Calculated properties

the gas-phase dissociative electron attachment e⁻ + PMe2(iPr) → PMe(iPr)⁻ + CH3 was studied in B2GP-PLYP-D3(BJ)//ωB97X-D3(BJ) (remark: not checked against measurements), where its thermodynamic threshold energy at 0 K equals 2.36 eV.

Within r²SCAN-D4//ωB97X-D3(BJ), the gas-phase dissociative electron attachment e⁻ + BiMe → Bi⁻ + CH3 (remark: not checked against measurements) is found to have a thermodynamic threshold energy at 0 K of 0.54 eV.

Within PBE0-D3(BJ)//ωB97X-D3(BJ), the gas-phase dissociative ionization e⁻ + GaCl3(PMe3) → GaCl3 + PMe3⁺ + 2 e⁻ (remark: not checked against measurements) is found to have a thermodynamic threshold energy at 0 K of 9.23 eV.

Within r²SCAN-D4//ωB97X-D3(BJ), the gas-phase dissociative ionization e⁻ + ZnMe(GeH3) → Zn(GeH3) + CH3⁺ + 2 e⁻ (remark: not checked against measurements) is found to have a thermodynamic threshold energy at 0 K of 12.95 eV.

the gas-phase electron–IrH2 collision process yielding the IrH⁺ fragment ion, a neutral H atom and 2 free electrons was studied in PBE0-D3(BJ)//ωB97X-D3(BJ) (remark: not checked against measurements), where its thermodynamic threshold energy at 0 K equals 11.80 eV.

the gas-phase ion-pair formation e⁻ + 1-C4F8 → CF3CFCFCF2⁺ + F⁻ + e⁻ (parent molecule: octafluoro-1-butene) was studied in r²SCAN-D4//ωB97X-D3(BJ) (remark: not checked against measurements), where its thermodynamic threshold energy at 0 K equals 9.39 eV.

the gas-phase dissociative ionization e⁻ + SnHBr2 → SnBr2 + H⁺ + 2 e⁻ was studied in PBE0-D3(BJ)//ωB97X-D3(BJ) (remark: not checked against measurements), where its thermodynamic threshold energy at 0 K equals 14.72 eV.

the gas-phase dissociative ionization e⁻ + Ge(CH2Ph)Cl3 → Ge(CH2Ph)Cl2⁺ + Cl + 2 e⁻ was studied in PBE0-D3(BJ)//ωB97X-D3(BJ) (remark: not checked against measurements), where its thermodynamic threshold energy at 0 K equals 11.20 eV.

Within B2GP-PLYP-D3(BJ)//ωB97X-D3(BJ), the gas-phase dissociative electron attachment e⁻ + PhCN → C7H4N⁻ (SMILES N#Cc1[c]cccc1) + H (parent molecule: benzonitrile) (remark: not checked against measurements) is found to have a thermodynamic threshold energy at 0 K of 2.93 eV.

Within CCSD(T)//ωB97X-D3(BJ), the gas-phase dissociative ionization e⁻ + WH2F4 → WHF4⁺ + H + 2 e⁻ (remark: not checked against measurements) is found to have a thermodynamic threshold energy at 0 K of 11.06 eV.

Within ωB97M-V//ωB97X-D3(BJ), the gas-phase dissociative ionization e⁻ + FeF(CO)4 → Fe(CO)4 + F⁺ + 2 e⁻ (remark: not checked against measurements; a ground state's spin is unsure) is found to have a thermodynamic threshold energy at 0 K of 21.40 eV.

Within r²SCAN-D4//ωB97X-D3(BJ), the gas-phase ion-pair formation e⁻ + SiH3O → SiH3⁺ + O⁻ + e⁻ (parent molecule: siloxy radical) (remark: not checked against measurements) is found to have a thermodynamic threshold energy at 0 K of 11.46 eV.

the gas-phase dissociative ionization e⁻ + GaMe(nBu) → GaMe⁺ + nBu + 2 e⁻ was studied in PBE0-D3(BJ)//ωB97X-D3(BJ) (remark: not checked against measurements), where its thermodynamic threshold energy at 0 K equals 8.99 eV.

Within ωB97M-V//ωB97X-D3(BJ), the gas-phase electron–Ge(SiCl3)Cl3 collision process yielding the Ge(SiCl3)Cl2⁺ fragment ion, a neutral Cl atom and 2 free electrons (remark: not checked against measurements) is found to have a thermodynamic threshold energy at 0 K of 11.55 eV.

the gas-phase dissociative electron attachment e⁻ + c-C4H3F5 → C4H2F5⁻ (SMILES FC1[CH]C(F)(F)C1(F)F) + H (parent molecule: 1,1,2,2,3-pentafluorocyclobutane) was studied in ωB97M-V//ωB97X-D3(BJ) (remark: not checked against measurements), where its thermodynamic threshold energy at 0 K equals 1.71 eV.

Within ωB97M-V//ωB97X-D3(BJ), the gas-phase dissociative electron attachment e⁻ + InMeEt → InEt⁻ + CH3 (remark: not checked against measurements) is found to have a thermodynamic threshold energy at 0 K of 1.01 eV.